First-principles data

harmonic transition-state theory on r2SCAN+rVV10//rev-vdW-DF2 run on SiH₃I* → SiH₃* + I* on Si-terminated C54-TiSi₂(111) (15.4 preadsorbed Si/nm²), slab cell with a surface area of 1.36 nm² (remark: the same calculation in rev-vdW-DF2 missed its lab check on clean surfaces' barriers; the surface itself rearranges; the layer is metastable) finished: log10 of the forward rate constant in s⁻¹ (200 °C) = 8.1, log10 of the forward rate constant in s⁻¹ (300 °C) = 8.8, log10 of the forward rate constant in s⁻¹ (400 °C) = 9.3, log10 of the reaction probability per collision from the gas (300 °C) = -2.9
RPBE//rev-vdW-DF2 run on reaction Mo(N(CH3)2)* → Mo(CH3NCH2)* + H* on Mo/N-terminated β-Mo2N(001) (remark: the barrier may be too low, as DFT didn't follow the whole path) finished: activation barrier from the adsorbed reactant = 0.54 eV
DFT (PBEsol) run on TiO₂ (anatase, 8 f.u. cell, 4 Te in place of Ti), single stress-free SQS cell, P1, axes as in undistorted anatase, a ≤ b (remark: not checked against measurements; the anatase cell is partly reconstructed; functionals give different forms of the anatase cell; the cell is polar, so this may be a frozen ferroelectric's response; includes local shifts around the defects) finished: ionic polarization from formal charges = 28.6 μC/cm²
r2SCAN-D4//ωB97X-D3(BJ) run on gas-phase dissociative electron attachment e⁻ + MoCp2Me2 → MoCpMe2 + Cp⁻ (remark: not checked against measurements; a ground state's spin is unsure) finished: thermochemical threshold energy at 0 K = 1.75 eV
CCSD(T)//ωB97X-D3(BJ) run on gaseous CHCl3, name: trichloromethane finished: vertical ionization energy = 11.50 eV, adiabatic ionization energy = 11.18 eV
HSE06 on r2SCAN geometries run on a-In-Zn-O (cation ratio In:Zn = 5:1), O atom (bonded to 3 In; 3.35 Å from the defect) at an O vacancy (charge 0; the missing O was bonded to 4 In; nearest metals In at 2.1 Å, In at 2.2 Å, In at 2.6 Å, In at 2.7 Å and Zn at 3.3 Å) (remark: such values missed their lab check; a learned potential made the glass; the structure isn't a minimum in HSE06) finished: quadrupole coupling C_Q of ¹⁷O = 4.27 MHz
DFT-LDA run on orthorhombic barium cerium oxide (No. 62) (remark: this method missed its lab check) finished: calculated band gap = 2.20 eV; vs measured: band gap = 3.2 eV (perovskite)
r2SCAN+rVV10//rev-vdW-DF2 run on surface reaction SiClI(a) → SiI(a) + Cl(a) on the Si termination of hexagonal MoSi₂(10-11) (remark: the same calculation in rev-vdW-DF2 missed its lab check; the surface itself rearranges) finished: activation barrier from the adsorbed reactant = 0.36 eV
r2SCAN meta-GGA run on Mo at the coincidence interface of Ru(0001) with Ta-terminated WC-type TaN(0001), one solute atom per 1.01 nm², matched at 16:13 surface cells, rotated by 13.9°, TaN strained by 2.2% and 2.2% (remark: not checked against measurements; an idealized interface, with no sites tried inside the TaN; the host has moments that may be an artifact; the conductor would break within itself first) finished: free-surface segregation energy from a substitutional site in bulk Ru (negative if bound) (solute on the Ru fracture surface) = -0.44 eV
DD-PBE0 run on oxygen interstitial (O_i) in a-In-Ga-Zn-O with In:Ga:Zn = 5:1:6, at a site where it rests at charge 0 as a peroxide ion, with O bonded to In at 2.20 Å, In at 2.28 Å, In at 2.55 Å, and O bonded to In at 2.23 Å, In at 2.28 Å, Zn at 2.40 Å (remark: a learned potential made the glass; not checked against measurements, and a related check on crystals missed; a single hole may be bound too weakly; one site in one model; includes a lasting rearrangement of the glass) finished: transition level below conduction band (-1/-2) = 1.78 eV, transition level above valence band (-1/-2) = 1.19 eV
DFT-LDA run on Pca2₁ Hf₀.₅Zr₀.₅O₂ with 6.25% Y on cation sites, compensated by vacancies on 1.56% of O sites, -1% biaxially strained (001) film, disorder represented by a single Hf₁₅Zr₁₅Y₂O₆₃ SQS, concerted polarization flip, polar and spacer layers exchanging roles (remark: not checked against measurements) finished: switching barrier = 44.2 meV per formula unit, energy of the reversed state relative to the start, with the dopants left in place = 21.7 meV per formula unit, spontaneous polarization (half the charge switched along c) = 53.3 μC/cm²
LAK on r2SCAN geometries run on amorphous In-Ga-Zn-O (In:Ga:Zn = 4:2:3), O atom (bonded to 2 In and 2 Ga; 3.20 Å from the defect) at an O vacancy holding one H (charge -1; as H on metal; the missing O was bonded to 1 In, 1 Ga and 2 Zn; nearest metals In at 1.4 Å, In at 2.1 Å, In at 2.1 Å, Zn at 3.0 Å and Ga at 3.4 Å) (remark: such values missed their lab check; a learned potential made the glass; metals trap two of the electrons, and in HSE06 such forms are almost never as stable as charge +1) finished: quadrupole coupling C_Q of ¹⁷O = 2.18 MHz
r2SCAN meta-GGA run on Ru substituting for Al at the (211) twin boundary in θ-CuAl₂, 0.74 nm² per solute atom (remark: not checked against measurements) finished: Rice-Wang change in the work of separation per solute atom (negative if embrittling) (solute left where the cleavage finds it) = 1.50 eV, change in the work of separation per area (solute left where the cleavage finds it) = 0.33 J/m², free-surface segregation energy from a substitutional site in bulk CuAl2 (negative if bound) (solute left where the cleavage finds it) = 0.38 eV
r2SCAN+rVV10 run on silicon (amorphous, hydrogenated, 10 at.% H, cell formula H₁₂Si₁₀₈), reaction Si-Si + NH3 → Si-NH2 + H-Si of one molecule with one Si-Si bond, reaction at one typical bond 2.33 Å long, with 4 Si around the attacked silicon and 4 Si around the outgoing one, whose remaining bonds lie 98°, 99° and 102° from the reacting bond (remark: not checked against measurements; a learned potential made the glass; some cells of the glass have a lower form) finished: energy of the molecule beside the bond before it reacts (relative to the free gas and the empty glass) = -0.13 eV
r2SCAN+rVV10//rev-vdW-DF2 run on Al(C2H5)Br2 adsorbed on Al-terminated Al3Ta(110) (remark: the same calculation in rev-vdW-DF2 missed its lab check on binding energies) finished: harmonic free energy of adsorption at 10 Pa (200 °C) = -0.90 eV, harmonic free energy of adsorption at 10 Pa (300 °C) = -0.62 eV, harmonic free energy of adsorption at 10 Pa (400 °C) = -0.35 eV
DFT-LDA run on Ti-substituted Pca2₁ Hf₀.₅Zr₀.₅O₂, 12.5% of cation sites, unstressed, one Hf₁₄Zr₁₄Ti₄O₆₄ special quasi-random structure, single-domain, long axis labelled 1, positive 3 along the polarization relative to the fluorite parent phase (remark: not checked against measurements) finished: elastic constant C11 = 378 GPa, elastic constant C22 = 397 GPa, elastic constant C33 = 378 GPa, elastic constant C23 = 129 GPa, elastic constant C13 = 110 GPa, elastic constant C12 = 149 GPa
HSE06 ΔSCF on r2SCAN geometries run on amorphous form of InGaZnO₄, O atom (of a hydroxyl; neighbours In at 2.13 Å (which has 5 O), In at 2.19 Å (6 O); H at 0.979 Å; 0.98 Å from the defect) at interstitial H (charge +1; as a hydroxyl; nearest metals Zn at 2.3 Å, In at 2.5 Å, In at 2.6 Å, Ga at 2.8 Å and Zn at 3.0 Å) (remark: a learned potential made the glass; without the cell's charged background, about 0.2 eV higher per unit of positive charge) finished: core-level O 1s binding-energy shift (relative to its element's mean in the defect-free film) = 0.97 eV
r2SCAN+rVV10 run on hydrogen adatom on chlorine-terminated silicon (100)-(2×1) with one chlorine atom on each dimer atom, areal density of adsorbates: 0.85 nm⁻² (remark: a bond of the surface opens) finished: deformation energy of the surface = 2.39 eV, interaction energy of the deformed adsorbate and surface = -3.68 eV, nonlocal dispersion term of the adsorption energy = -0.05 eV, zero-point energy change on adsorption = 0.22 eV, highest harmonic wavenumber of the adsorbate = 2163 cm-1
r2SCAN+rVV10 run on AlN(10-10), with one F on each top Al and one H on each top N, after replacing 4.3 N per nm² by 3 F each, reaction N(surface) + 3/2 F2(g) → 3 F(surface) + 1/2 N2(g), 0.93 nm² slab cell (remark: not checked against measurements; a rebuilt layer, which a real surface needn't reach) finished: mean reaction energy (from zero up to this coverage) = -10.59 eV
RPBE//rev-vdW-DF2 run on CCHCHCHCC adsorbed on the Al-terminated RuAl(100) surface (remark: the same calculation in rev-vdW-DF2 missed its lab check) finished: formation energy (against CH4(g) and H2(g)) = 10.53 eV
DFT (PBEsol) run on single Al vacancy at the Al-terminated C2/m-Al₈Mo₃(201) surface, top atoms rearranged to the lowest-energy geometry found in the as-cut cell, unit cell with β = 101° (remark: the same calculation in r2SCAN missed its lab check on pure metals' adatoms; its lowest form is 3 × Al vacancy plus 2 × Al adatom; a lower form of the defect may exist; may depend on the cell's size; this form of the face wouldn't be stable in equilibrium) finished: migration barrier (across [0-10]) = 1.43 eV, saddle-point energy relative to the unreconstructed defect (across [0-10]) = 1.20 eV
r2SCAN + spin-orbit coupling + Boltzmann transport with a constant relaxation time run on Pd₃Ca₂Sb₄ (No. 139), DFT-r2SCAN optimised crystal structure (remark: the same calculation in r2SCAN missed its lab check on Hall coefficients for a constant mean free path; a component's sign depends on the scattering that is assumed; may not be converged; so anisotropic that a polycrystal's value can lie far from the mean) finished: ordinary weak-field Hall coefficient at 295 K (negative if electron-like) (field along a) = 0.933 ×10⁻¹⁰ m³/C, ordinary weak-field Hall coefficient at 295 K (negative if electron-like) (field along c) = -3.18 ×10⁻¹⁰ m³/C, ordinary weak-field Hall coefficient at 295 K (negative if electron-like) (averaged over directions) = -0.438 ×10⁻¹⁰ m³/C
r2SCAN-D4//ωB97X-D3(BJ) run on gas-phase dissociative ionization e⁻ + BMe(NH2)2 → B(NH2)2 + CH3⁺ + 2 e⁻ (remark: not checked against measurements) finished: thermochemical threshold energy at 0 K = 14.26 eV
rev-vdW-DF2 run on reaction AlH3(N(CH3)3)* → AlH2(N(CH3)3)* + H* on Al/Ni-terminated NiAl(110) precovered with 3.2 CH2CHCH2 per nm², slab cell with a surface area of 0.94 nm² finished: Al-H distance in the transition state (breaking bond) = 2.47 Å, magnitude of the transition state's imaginary frequency (rigid slab) = 351 cm-1, net Bader charge on the adsorbate in the transition state = 0.05 e, zero-point correction to the forward barrier = -0.03 eV
RPBE on r2SCAN geometries run on tungsten monocarbide (No. 187), slip by 1/3[2-1-10] on (01-11) (remark: not checked against measurements) finished: unstable stacking fault energy (also relaxed sideways) = 2603 mJ/m²
DFT (PBEsol) run on C (Fd-3m), in compression along [110], other stresses relaxed (remark: not checked against measurements) finished: ideal compressive strength (first peak of the true stress) = 438.8 GPa, engineering compressive strain at the peak stress = 22 %
ωB97M-V/C-PCM//B3LYP-D4 run on wet-chemical scission of the organosilicate low-k model compound Si(OSiH₃)₃–CH₃ at its Si–C bond by OH⁻ plus N(CH₃)₄⁺ in aqueous medium, 3 additional explicit water molecules, 1 M preassociated etchant, associative pathway (remark: this method missed its lab check; the change with temperature is unreliable) finished: log10 of the Eyring rate per bond in s⁻¹ (80 °C, 1 mol/L of preassociated etchant) = -6.2
LAK run on NiHfGe (No. 62), DFT-r2SCAN optimised structure, b_0 < a_0 < c_0 finished: ballistic conductance per area (across the (001) plane) = 0.0542 ×10¹⁵ S/m², ballistic conductance per area (across the (100) plane) = 0.0401 ×10¹⁵ S/m², ballistic conductance per area (across the (010) plane) = 0.0733 ×10¹⁵ S/m², ballistic conductance per area (across the (110) plane) = 0.0678 ×10¹⁵ S/m², ballistic conductance per area (across the (101) plane) = 0.0512 ×10¹⁵ S/m², ballistic conductance per area (across the (011) plane) = 0.0707 ×10¹⁵ S/m²
PBE0-D3(BJ)//ωB97X-D3(BJ) run on gas-phase formation of Ti(SiCl₃)I₃ and HI from TiI₄ and SiHCl₃ by silylation (remark: not checked against measurements) finished: reaction enthalpy at 298 K = 140.6 kJ/mol
transition-state theory on rev-vdW-DF2//r2SCAN+rVV10 run on clean Cu(111), bis(ethylcyclopentadienyl)ruthenium adsorbed on a full inhibitor layer of 1-octanethiol (bound by OctSH → C8H17S* + ½ H2; 6.1 per nm²), less one molecule per cell,, in-plane cell area 1.48 nm² (remark: not checked against measurements; with estimated vibrations) finished: log10 of the rate constant of molecular desorption in s⁻¹ (150 °C) = 12.7
r2SCAN-D4//ωB97X-D3(BJ) run on the gas-phase dissociative electron attachment e⁻ + YCl2(SMe) → YCl2⁻ + SMe (remark: not checked against measurements) finished: thermochemical threshold energy at 0 K = 2.51 eV
r2SCAN meta-GGA run on tetragonal (P42/nmc) Hf0.5Zr0.5O2 with Lu on 6.25% of the cation sites and compensating vacancies on 1.56% of the O sites, clamped to the polar phase's (111) plane at -2% biaxial strain, in its own lowest orientation, one quasi-random Hf15Zr15Lu2O63 cell (remark: the same calculation in r2SCAN+rVV10 missed its lab check; the tetragonal cell is distorted, and is tetragonal only on average) finished: mean static permittivity (at fixed strain) = 33.9, static permittivity normal to the film (at fixed strain, with its fourfold axis at about 55° to the film's normal) = 34.7, lowest principal static permittivity (at fixed strain) = 19.4, middle principal static permittivity (at fixed strain) = 40.3, highest principal static permittivity (at fixed strain) = 42.0